Relaxed structures from a DFT study of interstitial H near the interface of orthorhombic HfO2(100) on amorphous SiO2

They can include metastable forms and reference structures, such as a clean host or a free molecule. Learned potentials proposed many of the starting structures, and made any amorphous part.

A periodic cell (HHf50O174Si37, charge +1), relaxed in r2SCAN:
262
Lattice="11.2608 0 0 0.0512 11.2991 0 0 0 25.829" pbc="T T T"
O 11.15 10.268 0.036
O 6.728 1.006 0.142
O 2.846 6.061 0.184
O 4.893 7.776 0.234
O 7.168 8.951 0.216
O 9.274 1.909 0.295
O 0.281 6.781 0.338
O 4.864 4.186 0.441
O 2.455 10.942 0.366
Hf 2.406 1.882 0.945
Hf 9.056 4.124 0.94
Hf 1.056 4.962 0.926
Hf 3.448 9.289 1.142
Hf 11.212 8.608 1.172
Hf 4.596 5.927 1.283
Hf 10.466 0.662 1.448
Hf 5.874 2.813 1.357
Hf 8.17 7.42 1.397
Hf 6.918 10.708 1.377
O 4.23 1.608 1.765
O 10.853 3.694 1.823
O 8.834 10.731 1.785
O 6.524 6.26 1.879
O 1.807 8.416 1.902
O 5.262 10.055 2.266
O 7.68 3.33 2.413
O 2.016 3.431 2.406
O 0.981 1.12 2.454
O 9.864 7.929 2.546
O 8.835 5.625 2.551
O 6.475 1.01 2.737
O 3.258 5.575 2.685
O 4.11 7.889 2.657
O 11.033 10.208 2.675
O 0.723 6.098 2.937
O 7.454 8.775 2.912
O 5.316 3.971 3.045
O 3.005 10.66 3
O 9.785 1.643 3.124
Hf 4.576 0.513 3.577
Hf 0.275 2.869 3.617
Hf 7.034 5.108 3.646
Hf 2.393 7.283 3.645
Hf 9.287 9.686 3.737
Hf 5.624 8.561 3.934
Hf 7.936 1.835 4.036
Hf 3.438 4.062 4.023
Hf 10.265 6.287 4.011
Hf 1.266 10.857 3.996
O 3.479 1.96 4.432
O 10.292 4.234 4.502
O 5.812 6.518 4.464
O 1.254 8.761 4.506
O 8.094 11.079 4.519
O 0.509 1.307 5.017
O 9.536 8.087 5.038
O 5.061 10.319 4.959
O 7.277 3.579 5.053
O 2.739 5.811 5.123
O 1.678 3.548 5.204
O 8.437 5.823 5.189
O 3.933 8.059 5.24
O 6.163 1.306 5.303
O 10.692 10.353 5.255
O 6.931 8.796 5.642
O 4.66 4.256 5.716
O 0.179 6.516 5.71
O 2.476 11.058 5.708
O 9.128 2.037 5.762
Hf 2.297 1.809 6.274
Hf 9.07 4.093 6.293
Hf 4.558 6.336 6.279
Hf 0.081 8.604 6.272
Hf 6.833 10.861 6.258
Hf 10.323 0.647 6.616
Hf 8.082 7.413 6.584
Hf 3.641 9.645 6.601
Hf 5.842 2.874 6.659
Hf 1.362 5.121 6.662
O 6.403 6.207 7.097
O 1.92 8.523 7.125
O 8.644 10.787 7.148
O 4.116 1.737 7.168
O 10.901 3.956 7.152
O 0.843 1.133 7.58
O 9.867 7.932 7.621
O 5.398 10.207 7.611
O 7.619 3.429 7.703
O 3.155 5.643 7.683
O 8.751 5.67 7.812
O 4.272 7.944 7.835
O 11.001 10.178 7.804
O 6.506 1.156 7.94
O 1.99 3.38 7.906
O 0.768 6.243 8.337
O 7.498 8.532 8.313
O 9.746 1.732 8.419
O 5.243 3.936 8.417
O 3.075 10.771 8.362
Hf 4.731 0.643 8.935
Hf 0.191 2.877 8.938
Hf 6.928 5.199 8.899
Hf 2.509 7.405 8.873
Hf 9.194 9.707 8.864
Hf 1.228 10.784 9.14
Hf 10.171 6.402 9.172
Hf 7.903 1.918 9.336
Hf 3.42 4.024 9.341
Hf 5.685 8.669 9.279
O 1.207 8.727 9.639
O 5.675 6.57 9.668
O 10.272 4.327 9.806
O 8.224 11.208 9.926
O 3.513 1.947 9.961
O 0.629 1.221 10.091
O 2.718 5.817 10.239
O 9.56 8.142 10.21
O 5.141 10.431 10.219
O 10.666 10.344 10.337
O 7.273 3.702 10.388
O 8.379 5.953 10.374
O 3.87 8.168 10.507
O 6.153 1.45 10.589
O 1.595 3.531 10.596
O 6.968 8.909 10.944
O 4.631 4.285 11.04
O 11.257 6.539 11.004
O 9.109 2.193 11.139
O 2.251 10.808 11.1
Hf 4.444 6.382 11.426
Hf 0.131 8.637 11.422
Hf 2.172 1.549 11.493
Hf 9.01 4.259 11.478
Hf 6.714 10.921 11.638
Hf 9.964 0.407 11.665
Hf 1.232 5.257 11.839
Hf 8.211 7.534 11.829
Hf 5.895 3.038 12.092
O 6.362 6.33 12.138
O 1.824 8.199 12.274
Hf 3.344 9.473 12.291
O 10.818 3.974 12.49
O 0.294 1.471 12.598
O 8.447 11.021 12.554
O 3.015 5.783 12.813
O 3.481 0.987 12.921
O 9.878 8.153 12.863
O 10.979 10.283 12.915
O 8.766 5.782 12.963
O 5.182 10.341 13.047
O 6.097 1.252 13.096
O 4.607 7.717 13.143
O 1.907 3.267 13.227
O 7.464 3.778 13.198
Si 0.292 2.865 13.395
O 7.28 8.236 13.53
O 4.545 3.399 13.57
Si 6.088 7.195 13.555
Si 4.798 0.498 13.749
O 0.804 5.831 13.761
Si 10.327 9.249 14.001
Si 7.808 5.125 14.126
O 2.725 9.842 14.158
Si 2.287 6.097 14.306
Si 3.164 3.484 14.362
O 6.47 5.974 14.598
O 0.335 8.686 14.813
O 11.02 2.683 14.859
O 9.195 9.586 15.107
O 2.888 4.856 15.16
O 2.57 7.413 15.171
Si 1.907 8.895 15.163
O 4.764 0.662 15.375
O 2.837 2.312 15.438
O 8.695 4.951 15.459
O 0.393 0.273 15.95
Si 11.038 1.742 16.173
Si 4.082 1.806 16.335
O 9.507 7.326 16.407
O 5.006 3.15 16.505
O 9.48 1.54 16.557
Si 9.204 8.914 16.599
Si 9.401 5.743 16.697
O 1.831 9.497 16.685
O 10.793 4.983 17.034
Si 0.592 10.437 17.125
O 7.457 3.065 17.238
O 0.555 2.592 17.308
O 7.778 9.105 17.401
O 10.442 9.64 17.378
Si 6.008 3.578 17.7
O 3.665 1.365 17.847
Si 8.644 2.147 17.794
Si 11.036 3.772 18.099
O 6.078 5.147 18.122
O 8.618 5.556 18.085
O 0.923 11.26 18.483
O 7.99 0.93 18.622
O 9.671 3.065 18.658
Si 7.064 8.876 18.865
O 5.548 2.74 19.006
Si 7.324 5.782 18.984
O 5.442 9.018 19.135
Si 4.245 1.839 19.302
O 0.637 4.276 19.343
O 7.295 7.35 19.301
O 1.218 6.867 19.668
Si 8.401 0.078 19.925
O 7.772 9.918 19.883
Si 0.318 10.924 19.94
O 10.034 11.28 20.015
O 4.73 0.539 20.115
O 0.492 9.342 20.099
O 3.042 8.701 20.339
O 3.278 2.639 20.354
O 7.465 5.025 20.404
Si 1.112 5.404 20.359
Si 1.511 8.202 20.542
Si 4.648 8.738 20.539
O 2.579 5.079 20.924
O 0.997 0.46 21.102
O 5.046 4.385 21.106
O 7.936 0.893 21.219
O 5.122 7.38 21.295
Si 3.552 3.898 21.376
Si 6.537 4.592 21.648
Si 4.683 0.136 21.675
O 0.135 5.497 21.655
O 5.03 9.859 21.658
O 1.093 7.896 22.086
O 7.114 3.222 22.255
O 3.269 0.394 22.362
Si 7.208 1.631 22.413
Si 1.695 0.668 22.522
O 5.745 0.95 22.591
O 6.431 5.728 22.809
Si 0.424 6.599 22.811
Si 5.406 6.98 22.837
O 3.431 3.665 22.988
O 1.436 2.149 23.124
O 1.222 10.904 23.642
O 4.041 6.718 23.653
O 10.324 6.787 23.659
O 6.159 8.182 23.674
O 8.091 1.397 23.757
O 1.565 6.177 23.87
Si 2.562 2.855 24.095
Si 2.757 6.973 24.644
H 4.806 10.835 24.72
O 3.367 1.746 24.941
O 2.565 8.499 25.146
Si 5.849 8.684 25.145
Si 10.103 6.45 25.24
Si 1.14 11.094 25.225
Si 7.905 1.892 25.256
O 5.081 10.16 25.359
O 1.909 3.592 25.453
O 10.605 4.793 25.482
O 7.386 3.386 25.618
O 0.607 1.272 25.749
O 8.562 5.907 25.796
O 9.591 8.014 25.825

A periodic cell (HHf50O174Si37, net moment 1 μB), relaxed in r2SCAN:
262
Lattice="11.2608 0 0 0.0512 11.2991 0 0 0 25.829" pbc="T T T"
O 2.821 5.981 0.049
O 9.633 7.97 0.044
O 11.151 10.208 0.039
O 6.734 1.006 0.202
O 4.697 7.709 0.21
O 9.282 1.899 0.267
O 0.357 6.781 0.263
O 7.142 8.762 0.279
O 4.821 4.13 0.409
O 2.442 10.838 0.356
Hf 9.075 4.094 0.901
Hf 2.401 1.86 0.975
Hf 1.065 4.971 0.974
Hf 4.559 5.882 1.23
Hf 11.238 8.558 1.206
Hf 6.854 10.601 1.333
Hf 10.437 0.647 1.444
Hf 5.869 2.792 1.361
Hf 3.62 9.483 1.359
Hf 8.159 7.324 1.471
O 8.811 10.75 1.733
O 4.217 1.582 1.809
O 10.892 3.624 1.794
O 6.492 6.186 1.801
O 1.916 8.411 1.769
O 7.657 3.323 2.409
O 2.024 3.405 2.448
O 0.978 1.095 2.461
O 8.954 5.49 2.467
O 5.294 10.106 2.478
O 3.149 5.588 2.579
O 9.871 7.936 2.587
O 4.162 7.903 2.725
O 11.024 10.207 2.673
O 6.474 1.024 2.754
O 0.677 6.153 2.901
O 7.44 8.881 2.9
O 5.265 4.021 3.011
O 3.023 10.682 3.038
O 9.776 1.631 3.129
Hf 0.258 2.871 3.615
Hf 7.07 5.173 3.596
Hf 2.385 7.302 3.595
Hf 4.646 0.571 3.668
Hf 9.249 9.715 3.701
Hf 7.922 1.862 4.016
Hf 3.43 4.088 3.988
Hf 10.186 6.32 3.997
Hf 5.666 8.552 4.015
Hf 1.247 10.877 4.002
O 3.476 1.997 4.462
O 10.298 4.23 4.51
O 5.779 6.508 4.5
O 1.25 8.771 4.467
O 8.086 11.103 4.555
O 0.503 1.321 5.025
O 5.053 10.338 5.045
O 7.267 3.599 5.057
O 2.741 5.833 5.07
O 9.505 8.129 5.058
O 1.669 3.568 5.214
O 8.461 5.811 5.228
O 10.697 10.37 5.249
O 6.127 1.326 5.298
O 3.93 8.079 5.283
O 4.628 4.261 5.728
O 0.168 6.539 5.69
O 6.933 8.812 5.694
O 2.463 11.072 5.72
O 9.115 2.041 5.77
Hf 0.073 8.614 6.245
Hf 2.298 1.833 6.273
Hf 9.068 4.086 6.286
Hf 4.556 6.339 6.268
Hf 6.832 10.89 6.279
Hf 10.319 0.653 6.606
Hf 5.836 2.911 6.646
Hf 1.344 5.142 6.628
Hf 8.096 7.414 6.593
Hf 3.643 9.662 6.614
O 6.399 6.221 7.112
O 1.904 8.541 7.124
O 4.116 1.749 7.183
O 10.901 3.975 7.161
O 8.643 10.799 7.171
O 0.832 1.148 7.579
O 9.875 7.943 7.63
O 7.61 3.446 7.715
O 3.128 5.661 7.663
O 5.408 10.216 7.654
O 8.749 5.681 7.831
O 10.996 10.188 7.801
O 6.51 1.169 7.935
O 1.988 3.391 7.91
O 4.26 7.962 7.862
O 0.757 6.251 8.335
O 7.505 8.531 8.343
O 9.742 1.752 8.426
O 5.235 3.961 8.418
O 3.074 10.792 8.378
Hf 4.732 0.656 8.937
Hf 0.189 2.891 8.928
Hf 6.924 5.218 8.898
Hf 2.495 7.413 8.859
Hf 9.196 9.713 8.864
Hf 1.22 10.796 9.126
Hf 10.171 6.415 9.173
Hf 7.902 1.935 9.328
Hf 3.412 4.039 9.329
Hf 5.679 8.684 9.284
O 1.204 8.738 9.644
O 5.671 6.586 9.681
O 10.274 4.34 9.818
O 8.233 11.223 9.946
O 3.518 1.964 9.972
O 0.636 1.232 10.08
O 2.716 5.827 10.235
O 9.561 8.153 10.224
O 5.127 10.446 10.244
O 10.667 10.355 10.336
O 7.267 3.714 10.39
O 8.375 5.966 10.384
O 3.865 8.181 10.525
O 6.152 1.462 10.585
O 1.591 3.541 10.602
O 4.626 4.299 11.039
O 11.262 6.553 11.01
O 6.963 8.924 10.965
O 9.1 2.206 11.144
O 2.242 10.816 11.101
Hf 4.442 6.394 11.425
Hf 0.134 8.651 11.421
Hf 2.168 1.555 11.485
Hf 9.005 4.27 11.475
Hf 6.71 10.934 11.641
Hf 9.941 0.414 11.655
Hf 1.225 5.26 11.833
Hf 8.209 7.545 11.832
Hf 5.886 3.046 12.074
O 6.361 6.338 12.144
O 1.822 8.22 12.288
Hf 3.347 9.489 12.277
O 10.808 3.982 12.5
O 0.284 1.475 12.578
O 8.439 11.034 12.573
O 3.006 5.785 12.808
O 3.468 0.982 12.926
O 9.878 8.161 12.871
O 10.973 10.297 12.914
O 8.761 5.788 12.968
O 6.083 1.263 13.092
O 5.184 10.344 13.057
O 1.89 3.264 13.239
O 7.45 3.783 13.193
O 4.603 7.719 13.152
Si 0.276 2.859 13.387
O 7.281 8.236 13.548
O 4.532 3.402 13.562
Si 6.084 7.201 13.56
Si 4.789 0.502 13.748
O 0.798 5.836 13.762
Si 10.33 9.261 14
Si 7.794 5.127 14.117
O 2.736 9.85 14.162
Si 2.282 6.101 14.299
Si 3.155 3.488 14.358
O 6.461 5.975 14.603
O 10.979 2.637 14.84
O 0.338 8.701 14.815
O 9.204 9.602 15.114
O 2.883 4.86 15.157
O 2.568 7.412 15.168
Si 1.915 8.899 15.155
O 4.762 0.665 15.377
O 2.838 2.32 15.442
O 8.683 4.937 15.45
O 0.383 0.242 15.965
Si 11.02 1.71 16.161
Si 4.086 1.814 16.332
O 9.502 7.321 16.379
O 5.027 3.146 16.494
O 9.472 1.513 16.584
Si 9.208 8.908 16.593
Si 9.401 5.737 16.67
O 1.844 9.481 16.688
O 10.797 4.976 16.992
Si 0.599 10.408 17.138
O 0.56 2.572 17.269
O 7.473 3.073 17.26
O 7.782 9.106 17.395
O 10.452 9.605 17.392
Si 6.015 3.585 17.695
O 3.665 1.39 17.848
Si 8.656 2.154 17.82
Si 11.066 3.769 18.052
O 6.082 5.163 18.084
O 8.632 5.56 18.066
O 0.942 11.209 18.508
O 7.989 0.962 18.669
O 9.709 3.078 18.652
Si 7.064 8.876 18.858
O 5.542 2.77 19.011
Si 7.329 5.784 18.953
O 5.445 9.019 19.136
O 0.732 4.276 19.245
Si 4.247 1.853 19.308
O 7.302 7.348 19.285
O 1.304 6.865 19.639
Si 8.403 0.07 19.946
O 7.767 9.915 19.878
Si 0.32 10.888 19.963
O 10.034 11.234 19.986
O 4.714 0.539 20.099
O 0.508 9.309 20.164
Si 1.144 5.39 20.3
O 3.296 2.656 20.368
O 7.459 4.998 20.351
O 3.07 8.718 20.404
Si 1.553 8.174 20.562
Si 4.687 8.765 20.568
O 2.567 5.057 20.966
O 0.953 0.441 21.137
O 5.061 4.389 21.203
O 7.969 0.856 21.264
O 5.172 7.41 21.313
Si 3.561 3.887 21.428
O 0.046 5.492 21.5
Si 6.59 4.601 21.649
Si 4.683 0.167 21.678
O 5.082 9.9 21.659
O 1.134 7.795 22.101
O 7.212 3.242 22.233
O 3.246 0.386 22.327
Si 7.22 1.649 22.418
Si 1.683 0.642 22.546
O 5.717 1.068 22.526
Si 0.391 6.469 22.746
O 6.579 5.787 22.762
Si 5.464 6.96 22.844
O 3.402 3.599 23.019
O 1.39 2.108 23.159
O 4.105 6.423 23.534
O 10.353 6.738 23.648
O 1.561 5.845 23.67
O 1.253 10.837 23.66
O 8.056 1.373 23.776
O 6.006 8.195 23.759
H 2.109 8.694 23.769
Si 2.519 2.815 24.138
Si 2.761 6.648 24.413
O 2.435 8.258 24.569
O 3.312 1.696 24.968
Si 7.881 1.87 25.279
Si 10.12 6.44 25.252
Si 5.743 8.672 25.271
Si 1.131 11.055 25.252
O 1.884 3.553 25.498
O 10.638 4.792 25.506
O 7.369 3.372 25.614
O 5.142 10.119 25.709
O 0.604 1.227 25.759
O 8.575 5.878 25.758

A periodic cell (HHf50O174Si37, charge -1), relaxed in r2SCAN:
262
Lattice="11.2608 0 0 0.0512 11.2991 0 0 0 25.829" pbc="T T T"
O 11.036 10.331 0.004
O 2.833 6.093 0.087
O 4.849 7.812 0.077
O 6.629 1.186 0.183
O 5.104 10.211 0.151
O 9.213 1.96 0.309
O 0.315 6.824 0.29
O 7.195 8.986 0.333
O 2.332 10.938 0.309
O 4.825 4.256 0.45
Hf 2.389 1.875 0.944
Hf 1.076 5.014 0.928
Hf 3.453 9.259 0.86
Hf 9.059 4.171 0.955
Hf 11.197 8.657 1.134
Hf 4.605 6.05 1.189
Hf 6.726 10.786 1.312
Hf 5.845 2.891 1.378
Hf 8.148 7.466 1.354
Hf 10.376 0.682 1.451
O 4.19 1.675 1.81
O 10.861 3.743 1.831
O 6.527 6.239 1.83
O 8.72 10.769 1.797
O 1.789 8.454 1.852
O 0.928 1.158 2.437
O 7.67 3.412 2.416
O 2.016 3.467 2.421
O 9.886 7.963 2.506
O 3.266 5.665 2.617
O 8.845 5.655 2.568
O 4.162 8.023 2.564
O 6.433 1.192 2.745
O 5.521 10.201 2.724
O 10.987 10.251 2.658
O 0.726 6.14 2.931
O 3.029 10.777 3.045
O 9.748 1.696 3.129
O 5.296 4.007 3.1
O 7.511 8.546 3.071
Hf 4.601 0.593 3.647
Hf 0.259 2.908 3.603
Hf 7.018 5.17 3.623
Hf 2.435 7.384 3.552
Hf 9.206 9.711 3.69
Hf 7.901 1.885 4.015
Hf 3.412 4.135 3.982
Hf 10.257 6.339 3.975
Hf 5.627 8.633 4.005
Hf 1.268 10.89 3.953
O 3.453 2.044 4.492
O 10.275 4.274 4.507
O 5.76 6.533 4.474
O 1.239 8.795 4.482
O 8.035 11.11 4.534
O 0.492 1.345 5.003
O 9.527 8.124 5.035
O 7.254 3.629 5.055
O 2.72 5.872 5.077
O 4.982 10.404 5.141
O 1.64 3.606 5.206
O 8.417 5.868 5.193
O 3.901 8.113 5.223
O 10.647 10.391 5.237
O 6.133 1.361 5.322
O 4.61 4.3 5.743
O 0.144 6.553 5.721
O 6.897 8.852 5.717
O 2.398 11.088 5.747
O 9.102 2.075 5.775
Hf 4.529 6.376 6.247
Hf 0.059 8.649 6.226
Hf 2.275 1.853 6.256
Hf 9.05 4.131 6.267
Hf 6.795 10.921 6.286
Hf 10.305 0.672 6.577
Hf 5.804 2.933 6.648
Hf 1.337 5.168 6.624
Hf 8.075 7.445 6.572
Hf 3.617 9.7 6.619
O 6.375 6.246 7.101
O 1.887 8.547 7.126
O 4.091 1.768 7.197
O 10.877 3.999 7.157
O 8.618 10.829 7.172
O 0.798 1.18 7.573
O 9.85 7.973 7.622
O 7.587 3.473 7.703
O 3.119 5.685 7.669
O 5.392 10.239 7.694
O 8.73 5.708 7.813
O 4.246 7.985 7.839
O 10.98 10.21 7.79
O 1.97 3.414 7.91
O 6.485 1.196 7.952
O 0.743 6.265 8.347
O 9.719 1.771 8.432
O 5.214 3.979 8.43
O 7.486 8.547 8.351
O 3.05 10.816 8.385
Hf 2.476 7.434 8.849
Hf 9.174 9.735 8.849
Hf 4.712 0.676 8.946
Hf 0.164 2.91 8.914
Hf 6.9 5.242 8.881
Hf 1.192 10.818 9.116
Hf 10.151 6.438 9.158
Hf 7.885 1.957 9.319
Hf 3.387 4.061 9.327
Hf 5.658 8.708 9.282
O 1.181 8.756 9.64
O 5.643 6.604 9.678
O 10.246 4.359 9.81
O 3.5 1.985 9.988
O 8.214 11.241 9.957
O 0.626 1.254 10.071
O 2.695 5.847 10.239
O 9.541 8.172 10.219
O 10.645 10.377 10.33
O 5.096 10.464 10.261
O 7.246 3.731 10.38
O 8.352 5.985 10.373
O 3.842 8.2 10.525
O 6.134 1.477 10.595
O 1.569 3.563 10.609
O 4.603 4.316 11.046
O 11.236 6.569 11.006
O 6.94 8.94 10.967
O 9.077 2.222 11.147
O 2.206 10.825 11.106
Hf 4.418 6.409 11.424
Hf 0.109 8.668 11.41
Hf 2.141 1.568 11.483
Hf 8.983 4.285 11.461
Hf 6.683 10.947 11.643
Hf 9.902 0.424 11.653
Hf 1.202 5.281 11.831
Hf 8.184 7.554 11.821
Hf 5.859 3.053 12.065
O 6.34 6.345 12.139
O 1.793 8.227 12.287
Hf 3.31 9.503 12.279
O 10.788 3.999 12.492
O 0.254 1.485 12.567
O 8.408 11.052 12.586
O 2.982 5.8 12.815
O 3.43 0.971 12.931
O 9.859 8.155 12.86
O 10.933 10.3 12.915
O 8.738 5.792 12.965
O 6.041 1.266 13.099
O 5.157 10.337 13.054
O 7.424 3.783 13.181
O 4.583 7.718 13.162
O 1.865 3.263 13.253
Si 0.246 2.869 13.378
O 7.261 8.24 13.542
O 4.51 3.407 13.562
Si 6.067 7.202 13.558
Si 4.754 0.489 13.746
O 0.776 5.841 13.77
Si 10.298 9.251 13.995
Si 7.775 5.118 14.109
O 2.705 9.845 14.176
Si 2.259 6.11 14.308
Si 3.139 3.492 14.363
O 6.452 5.977 14.601
O 10.923 2.637 14.819
O 0.304 8.701 14.82
O 9.154 9.549 15.102
O 2.869 4.867 15.161
O 2.529 7.419 15.192
Si 1.877 8.91 15.18
O 4.71 0.606 15.377
O 8.66 4.883 15.438
O 2.844 2.329 15.453
O 0.366 0.229 15.889
Si 11.035 1.706 16.135
Si 4.061 1.757 16.345
O 9.424 7.263 16.418
O 5.086 3.016 16.542
O 9.517 1.464 16.625
Si 9.145 8.861 16.583
Si 9.389 5.667 16.666
O 1.779 9.509 16.712
O 10.817 4.956 16.965
Si 0.504 10.429 17.109
O 0.611 2.589 17.201
O 7.508 2.826 17.443
O 7.721 9.089 17.379
O 10.393 9.571 17.364
O 3.581 1.324 17.841
Si 6.047 3.378 17.79
Si 8.787 2.017 17.951
Si 11.121 3.757 18.033
O 8.646 5.362 18.051
O 6.107 4.956 18.16
O 0.616 0.059 18.437
O 9.82 3.022 18.693
O 8.365 0.777 18.874
Si 7.065 8.75 18.854
Si 7.367 5.638 18.96
O 5.53 2.523 19.058
O 7.375 7.215 19.143
O 0.761 4.275 19.238
O 5.473 8.82 19.244
Si 4.162 1.711 19.329
O 1.244 6.851 19.628
O 7.777 9.733 19.908
O 1.286 9.503 19.963
Si 0.457 10.867 19.965
O 4.525 0.349 20.092
Si 8.644 11.066 20.11
Si 1.163 5.379 20.311
O 10.169 10.615 20.273
O 3.255 2.579 20.377
O 7.519 4.976 20.412
Si 1.706 8.096 20.566
O 3.309 8.08 20.643
Si 4.86 8.484 20.737
O 2.62 5.044 20.895
O 5.082 4.283 21.03
O 0.949 0.61 21.063
O 8.136 0.51 21.446
Si 3.581 3.857 21.37
O 5.656 7.311 21.515
Si 6.584 4.394 21.591
O 0.153 5.465 21.582
Si 4.605 0.013 21.681
O 5.009 9.757 21.718
O 7.23 2.969 21.929
O 0.902 7.943 21.971
O 3.199 0.316 22.372
O 5.727 0.895 22.434
Si 7.244 1.439 22.384
Si 1.652 0.723 22.51
Si 0.397 6.59 22.739
O 6.481 5.314 22.906
O 3.478 3.663 22.987
O 1.453 2.215 23.102
Si 5.692 6.731 23.052
O 4.141 6.655 23.566
O 10.327 6.732 23.625
O 1.071 10.994 23.602
O 1.631 6.211 23.698
O 8.001 1.41 23.81
H 5.943 9.773 23.935
Si 2.574 2.892 24.108
O 6.541 7.567 24.114
Si 2.834 6.953 24.513
O 3.332 1.76 24.951
O 2.569 8.496 24.96
Si 5.937 8.828 25.064
Si 10.126 6.466 25.23
Si 1.018 11.169 25.195
Si 7.835 1.989 25.28
O 1.915 3.63 25.455
O 10.641 4.815 25.486
O 7.385 3.505 25.608
O 0.528 1.34 25.749
O 8.604 5.924 25.81
O 9.613 8.029 25.772
